First-principles data

rev-vdW-DF2 gives the reaction Al(N(CH3)2)* → Al* + N(CH3)2* on Al-terminated D023-ZrAl3(110) (remark: this method missed its lab check; the barrier may be too low, as DFT didn't follow the whole path) an activation barrier relative to the adsorbed reactant of 0.61 eV.
LC-ωPBE-D3(BJ)/SMD//B3LYP-D4 gives the SiF₃-N(SiH₃)₂ + HF reaction in water (Si–N bond breaking, silicon nitride cluster model) (associative path, 1 extra explicit water, 1 M etchant) (remark: this method missed its lab check; ωB97M-V's Si-N barriers are far below those from measured etch rates) a Gibbs energy of activation at 25 °C taken as the largest increase from the reactants or any preceding minimum of 63.5 kJ/mol and a log10 of the per-bond transition state theory rate in s⁻¹ at 25 °C in 1 M etchant of 1.7.
transition-state theory on rev-vdW-DF2//r²SCAN+rVV10 predicts that the reaction CH3* → CH2* + H* (decomposition of an adsorbed fragment; the group's H moves to a surface Ga atom that is two bonds from its site, and its C atom bonds to a surface Sb atom that is bonded to its site) at two bonded surface atoms (Ga-CH3 and Sb-H) on otherwise uncovered (110) surface of GaSb (periodic surface cell, 1.58 nm²) (remark: r2SCAN+rVV10 missed its lab check on barriers; a structure isn't fully relaxed) has a log k (base 10, s⁻¹), 400 °C of -8.5, a log k (base 10, s⁻¹), 550 °C of -4.6 and a log k (base 10, s⁻¹), 700 °C of -1.9.
r²SCAN+rVV10 predicts that NF₃ on the Si(100)-(2×1):F surface, one F on every dimer atom (adsorbed as the whole molecule, 0.85 per square nanometre) (remark: at best metastable, as a reacted form is lower in r2SCAN+rVV10) has a slab deformation energy of 0.01 eV, a ΔE_def of the adsorbate of 0.02 eV, an interaction energy (E_int) of the distorted fragments, adsorbate and surface of -0.30 eV, a non-local van der Waals contribution to the adsorption energy of -0.17 eV, an adsorption ΔZPE of 0.02 eV and a highest harmonic vibrational frequency of the adsorbate of 1047 1/cm.
PBEsol predicts that randomly placed V atoms on Al sites in NiAl (Pm-3m) (2.8 per 100 lattice sites, or 6% of the Al sites, begun with parallel moments) has an average local moment magnitude of 0.01 μB and a highest absolute value of the atom-resolved magnetic moments mi of 0.70 μB.
rev-vdW-DF2 gives the band of the scissor of BH2 bonded to Si (one mode per cell) at the reacting site after the step BH3(g) → BH2* + H* (at the two atoms of one dimer (bare Si and bare Si)) on clean Si₀.₅Ge₀.₅(001)(2×1) (supercell cross-section 2.5 nm²) (remark: not checked against measurements; the product may have lower forms) an infrared intensity per cell for polarization perpendicular to the surface of 12 km/mol.
harmonic transition-state theory on optB88-vdW//rev-vdW-DF2 predicts that the reaction Ni(EtCp)2* → Ni(cyclo[C(CHCH3)CHCHCHCH])(EtCp)* + H* on Ni/Si-terminated NiSi(111) precovered with 3.9 I per nm² (1.54 nm² cell) (remark: the same calculation in rev-vdW-DF2 missed its lab check on clean surfaces' barriers; the layer rearranges into a higher form than its reference, and a lower one may exist; any barrier to entering the layer is left out; may be too fast, as any rise to the separated fragments isn't counted) has a log10(reaction probability per collision from the gas) at 300 °C, site blocking by the layer ignored of 0.0.
r2SCAN gives layered hexagonal (held flat) GaN with Mg on 16.7% of the cation sites and Hf on 16.7% of the cation sites (clamped to the wurtzite phase's (0001) plane at +2% biaxial strain, one quasi-random Ga32Mg8Hf8N48 cell) (remark: the same calculation in HSE06 missed its lab check) a calculated E_gap (counting any defect levels) of 1.87 eV.